Compound, Space group, Case, Method, Energy difference ΔE with respect to the unstrained lattice [meV/atom], Uniaxial stress σ (positive in tension) [GPa]
zinc blende InP, #216, uniaxial [110] strain of -1.2%, GFN1-xTB (tight binding), 0.860, -0.874